* Si (silicon), complex formed by a substitutional nitrogen dopant and a substitutional germanium dopant, spin state with total moment 0 μB for defect charge +1 and 1 μB for defect charge 0: HSE06 mass-weighted displacement ΔQ between the charge states (+1/0) 4.10 amu^½ Å, largest displacement of an atom between the charge states (+1/0) 0.47 Å
* monoclinic HfO2 (P21/c), Sn on Hf's site next to interstitial Li, net spin 0 μB at charge +1 and 1 μB at charge 0: HSE06 (remark: one charge is never the lowest (negative U)) mass-weighted displacement ΔQ between the charge states (+1/0) 2.29 amu^½ Å, largest displacement of an atom between the charge states (+1/0) 0.25 Å